With B2GP-PLYP-D3(BJ)//ωB97X-D3(BJ), we obtain for the gas-phase dissociative electron attachment e⁻ + GaCl2(dmae) → GaCl2 + dmae⁻ (dmae: 2-dimethylaminoethoxo) (remark: not checked against measurements) a 0 K thermochemical limit for the reaction of 3.20 eV.
With r2SCAN-D4//ωB97X-D3(BJ), we obtain for the encounter complex of RhCl3 and NH3 en route to the oxidative-addition product RhH(NH2)Cl3 in the gas phase (singlet) (remark: not checked against measurements; a ground state's spin is unsure) a 298 K enthalpy referenced to the isolated reactants of -139.3 kJ mol⁻¹.
With r2SCAN+rVV10, we obtain for Ta(NMe2)5 adsorbed on amorphous Al2O3 with 7.2 OH per nm² (coverage 0.45 per nm², intact) (remark: not checked against measurements; partly dissociated, with a bond stretched by over 18%; one small patch, and a learned potential made the glass; the surface is metastable, as it has a lower form; at best metastable, as a reacted form is lower in r2SCAN+rVV10; a bond of the surface opens) an electronic adsorption energy ΔE$_{ads}$, exothermic negative of -1.61 eV.
With r2SCAN+rVV10, we obtain for Co_2 cluster on 1L-WSe$_{2}$ (lowest form found, unreacted with the surface) (remark: this method missed its lab check; an atom lies within the surface; rests on an intact structure that is metastable against reacting with the surface; the flat form isn't level; the reference is hcp Co, though this method puts fcc lower) a formation energy per metal atom (reference: bulk metal) of 2.71 eV.
Calculations on the aqueous Si(OH)$_{2}$F-OSi(OH)$_{3}$ + H$_{2}$SO$_{4}$ reaction (Si–O cleavage, SiO$_{2}$ cluster model) (3 further explicit waters, etchant at 1 mol/L, its parts already together, associative path) with ωB97M-V/SMD//B3LYP-D4 (remark: this method missed its lab check; in ωB97M-V/SMD it lies below a neighboring minimum, so is no barrier from that side) yield a Gibbs free energy of the first transition state (Si-O bond formation and H transfer) relative to the separated reactants at 25 °C of 40.7 kJ mol⁻¹.
Calculations on a freestanding 2.95-nm-thick (110)-oriented thin film of Al1 Ru1 in Pm-3m (14 atomic layers, with 7.9 O atoms/nm² adsorbed in an ordered layer on the top face, 300 K, current along [1-10]) with RPBE on rescaled r2SCAN geometries (remark: not checked against measurements; functionals differ widely on its moments) yield a Sharvin conductance per width G$_{Sh}$/W at a Fermi-level offset of -0.2 eV of 35.2 G₀/nm, a Sharvin conductance per width G$_{Sh}$/W at a Fermi-level offset of -0.1 eV of 33.0 G₀/nm, a Sharvin conductance per width G$_{Sh}$/W at a Fermi-level offset of +0.1 eV of 29.3 G₀/nm and a Sharvin conductance per width G$_{Sh}$/W at a Fermi-level offset of +0.2 eV of 25.8 G₀/nm.
With r2SCAN+rVV10, we obtain for the m-HfO$_{2}$(-111) surface (P21/c phase) (with water at a chemical potential of -1.5 eV from a free molecule's energy at 0 K, lowest termination found) (remark: not checked against measurements) a water coverage of 2.3 H2O per nm².
With LAK on r2SCAN geometries, we obtain for an O atom (bonded to 2 In, 1 Ga and 1 Zn; 2.89 Å from the defect) at an O vacancy holding two H (charge +2; as one H on metal and a hydroxyl; the missing O was bonded to 3 In and 1 Ga; nearest metals Ga at 1.8 Å, In at 2.3 Å, In at 2.5 Å, In at 2.5 Å and Ga at 3.6 Å) in amorphous indium gallium zinc oxide with an atomic ratio of In:Ga:Zn = 2:1:2 (remark: such values missed their lab check; a learned potential made the glass) an electric quadrupole coupling constant C_Q of the O-17 nucleus of 2.86 MHz.
With HSE06//r2SCAN+rVV10, we obtain for the initially clean (100) surface of MgO after 5.7 O per nm² have each been replaced by 2 Cl (1.41 nm² cell) (remark: a rebuilt layer, which a real surface needn't reach) a vacuum level offset between the modified and unmodified surfaces (modified minus unmodified), referenced to the bulk-like region of the slab of 2.02 eV.
Calculations on the gas-phase ion-pair formation e⁻ + ScCl3(AsH3) → ScCl2(AsH3)⁺ + Cl⁻ + e⁻ with PBE0-D3(BJ)//ωB97X-D3(BJ) (remark: not checked against measurements) yield a 0 K thermochemical limit for the reaction of 7.96 eV.
With optB88-vdW on rev-vdW-DF2 geometries, we obtain for an ordered monolayer of the phosphonic acid C4H11O3P (R-PO(OH)2 → RPO3* + H2, R = butyl) on bare Cu(100) substrate (remark: not checked against measurements; a small difference, which magnifies errors) a ΔE$_{rxn}$ per additional molecule for a coverage change from 3.94 to 4.51 nm⁻² (exothermic if negative) of 0.6 eV and a ΔE$_{rxn}$ per additional molecule for a coverage change from 4.51 to 5.26 nm⁻² (exothermic if negative) of 3.0 eV.
Calculations on *SiBr$_{2}$CH$_{3}$ → *CH$_{3}$ + *SiBr$_{2}$ on the Si-terminated (110) facet of Mo$_{3}$Si with rev-vdW-DF2 (remark: not checked against measurements) yield a reaction energy E$_{rxn}$, non-interacting separate adsorbates of 0.39 eV.
Calculations on the reaction Zn (adatom) + Ga (top layer) → Zn (top layer) + Ga (adatom) (an adatom's exchange into the top layer) on clean GaSb(110) surface (1.58 nm² cell) with transition-state theory on HSE06-D3(BJ)//r2SCAN+rVV10 (remark: not checked against measurements) yield a log₁₀ of the first-order rate constant for barrier crossing at 400 °C, in s⁻¹ of 5.8, a log₁₀ of the first-order rate constant for barrier crossing at 550 °C, in s⁻¹ of 7.1 and a log₁₀ of the first-order rate constant for barrier crossing at 700 °C, in s⁻¹ of 8.0.
Calculations on Cu substituting for In, with extra H, close to the interface of amorphous Al$_{2}$O$_{3}$ with bixbyite-type In$_{2}$O$_{3}$(001) (3.7 Å into the bixbyite In2O3 from interface 1) with TASK (remark: one site in one model; one charge is only metastable; the same calculation in HSE06 missed its lab check) yield an ε(0/-1) − E$_{VBM}$ of bixbyite In$_{2}$O$_{3}$ of 2.90 eV.
Calculations on Li on Zn's site next to N on O's site in InGaZnO4 in P2/m (Ga and Zn ordered in rows, charge -1, spin 1/2, on the O site with 2 Ga and 2 Zn at a mean 2.03 Å, about Cs symmetry, nucleus: O with 1 Ga at 2.00 Å and 3 In at 2.19 to 2.21 Å, 2.79 Å from the atom with the most spin, mean of 2 alike) with r2SCAN on HSE06 geometries (remark: in a test radical the isotropic part was over 25% off the all-electron value) yield an isotropic ¹⁷O hyperfine constant A$_{iso}$ of -8.12 MHz and an electron–nuclear dipolar coupling constant T for ¹⁷O (A∥ = A$_{iso}$ + 2T) of -4.61 MHz.
Calculations on AlH$_{3}$F on the mixed aluminum/iridium-terminated IrAl (110) surface with rev-vdW-DF2 yield a shortest Al-Ir distance (adsorbate Al, surface Ir) of 2.55 Å, a shortest Al(adsorbate)–Al(surface) bond length of 2.78 Å, a shortest F-Al distance (adsorbate F, surface Al) of 1.91 Å, a shortest H-Ir distance (adsorbate H, surface Ir) of 1.64 Å, a d_Al–F of the adsorbed species of 1.81 Å and a d$_{max}$(Al-H) within the adsorbate of 2.01 Å.
Calculations on the reaction AlH(CH3)I* → AlH(CH3)* + I* on Al-terminated Al3Ti(110) with optB88-vdW//rev-vdW-DF2 (remark: this method puts whole depositions too far uphill) yield a reaction energy E$_{rxn}$, non-interacting separate adsorbates of 0.08 eV.
Calculations on the recoil ejection of OH from the surface of amorphous Si2N2O with 1.7 NH2, 3.4 OH and 3.4 NH per nm² (kick along the outward normal to the group OH as a whole, which has 1 O-Si bond to the surface and whose O lies 1.02 Å below the highest atom, 1.18 nm² cell at 0 K, one trajectory after a recoil of 7.624 eV) with r2SCAN molecular dynamics (remark: a learned potential made the glass) yield a height gain of the OH after 5.84 fs of 0.52 Å, a height gain of the OH after 12.97 fs of 1.06 Å, a height gain of the OH after 20.83 fs of 1.53 Å, a height gain of the OH after 31.49 fs of 2.02 Å, a height gain of the OH after 44.96 fs of 2.51 Å and a height gain of the OH after 62.96 fs of 3.04 Å.
With r2SCAN, we obtain for a H interstitial defect in Pd2 Si1 in P-62m (most stable site, H next to 4 Pd) a smallest ħω of the three localized H modes in a rigid host lattice of 71 meV, a H LVM energy (middle of 3 modes, fixed host) of 91 meV and a highest vibrational mode energy ħω of H (host atoms fixed) of 128 meV.
With PBEsol ΔSCF on r2SCAN+rVV10 geometries, we obtain for an F atom (bonded to Ir of the surface; one of 3 alike) of reacted ClF3 (split into Cl (on Ir) and 3 × F (on Ir)) on bare Ir(111) (coverage 0.98 per nm²) (remark: its lab check passed, but had no case like this; other products may be lower) a binding energy of the F 1s photoemission line (zero at the Fermi level, calibrated using one measured line) of 681.99 eV.
Calculations on Sb-substituted 4H-SiC (P63mc, dopant concentration 7.6×10²⁰ cm⁻³, 1.56% of C positions) (periodic array of neutral dopants, site beside 4 Si (hexagonal), at the undoped r2SCAN lattice, site symmetry 3m, no spin-orbit coupling) with HSE06 on r2SCAN geometries (remark: this method missed its lab check; another form is close in energy, and other methods may prefer it) yield an optical effective mass m*$_{opt}$ from rigidly filling the undoped host's conduction band with as many electrons of 0.412 m₀ and an unscreened plasma frequency ħω_p (rigid-band model of the undoped host, same electron density) of 1.59 eV.
Calculations on a free-standing (001) film of 6 cation layers cut from polar orthorhombic (Pca21) Hf0.5Zr0.5O2 (polar axis c, Hf and Zr in alternate planes, 1×2 cell, with 1 × (F⁻ added on the positive face and O replaced by F on the negative face) per 53 Å² cell) with r2SCAN+rVV10 (remark: not checked against measurements) yield an effective coordination number (ECoN) of cation layer 1 from the positive polar face of 5.2, an effective coordination number (ECoN) of cation layer 2 from the positive polar face of 6.7, an effective coordination number (ECoN) of cation layer 3 from the positive polar face of 6.4, an effective coordination number (ECoN) of cation layer 4 from the positive polar face of 6.6, an effective coordination number (ECoN) of cation layer 5 from the positive polar face of 6.6 and an effective coordination number (ECoN) of cation layer 6 from the positive polar face of 5.2.
With HSE06 ΔSCF, we obtain for a Ge atom (bonded to 1 H at 1.50 Å, 1 O at 1.80 Å and 2 Ge at 2.47 to 2.49 Å; 0.3 Å into the Ge from the interface) in a stack of Al2O3 on Ge(001) (remark: atoms' shifts narrowly missed their lab check; one small model of the interface) a Ge 2p BE shift (reference: mean Ge⁰ peak position inside the Ge layer) of 0.34 eV.
Calculations on In on Ge's site in rutile GeO2 in P42/mnm (charge -1, no free-carrier scattering, 1e20 defects/cm³) with r2SCAN + T-matrix and Boltzmann transport (remark: this method missed its lab check on dopants that give free carriers; the defect's scattering is probably a little low) yield a ⟨τ$_{ph}$-def⁻¹⟩ at 1.5 THz (IFC perturbation only) of 0.26 ns⁻¹, a ⟨τ$_{ph}$-def⁻¹⟩ at 2 THz (IFC perturbation only) of 0.71 ns⁻¹, a ⟨τ$_{ph}$-def⁻¹⟩ at 3 THz (IFC perturbation only) of 5.3 ns⁻¹, a ⟨τ$_{ph}$-def⁻¹⟩ at 4 THz (IFC perturbation only) of 73 ns⁻¹, a ⟨τ$_{ph}$-def⁻¹⟩ at 6 THz (IFC perturbation only) of 59 ns⁻¹ and a ⟨τ$_{ph}$-def⁻¹⟩ at 8 THz (IFC perturbation only) of 83 ns⁻¹.